We ran r2SCAN+rVV10 on the (112) surface of Cu2Te3 [C2/m] and found that its work function Φ is 5.00 eV. We ran r²SCAN on the (130) surface of Zr4CuO2 [#63] and found that its work function Φ is 3.37 eV. When the (001) surface of orthorhombic SrNbO3 is calculated with r²SCAN, the work function Φ is 2.74 eV. We ran PBEsol on the (110) surface of CsCl-type ScPt and found that its work function Φ is 3.69 eV. We ran r2SCAN+rVV10 on the (102) surface of Magnéli phase V6O11 and found that its work function Φ is 4.92 eV. When the (104) surface of Ti5Nb3 [#123] is calculated with PBEsol, the work function Φ is 4.35 eV. We ran r²SCAN on the (011) surface of Sr3Mg7Ga4 [Immm] and found that its work function Φ is 3.26 eV. We ran PBEsol on the (021) surface of Ba2Sr3Pd [#63] and found that its work function Φ is 2.58 eV. When the (102) surface of In4As3Se [I-42m] is calculated with r2SCAN+rVV10, the work function Φ is 4.07 eV. We ran PBEsol on the (110) surface of Ti2NbSn [#63] and found that its work function Φ is 4.23 eV. We ran r²SCAN on the (116) surface of ThCr2Si2-type SrPd2Sb2 and found that its work function Φ is 3.86 eV. We ran r²SCAN on the (01-13) surface of Sc3PtCu2 [#164] and found that its work function Φ is 3.45 eV. We ran r2SCAN+rVV10 on the (100) surface of Ag5Te4 [I4/m] and found that its work function Φ is 4.90 eV. When the (110) surface of AuSn5As4 [I4/mmm] is calculated with r²SCAN, the work function Φ is 4.55 eV. We ran r²SCAN on the (10-12) surface of YHf3N4 [#194] and found that its work function Φ is 2.73 eV. When the (107) surface of Zr3Ag4 [#139] is calculated with r²SCAN, the work function Φ is 3.96 eV.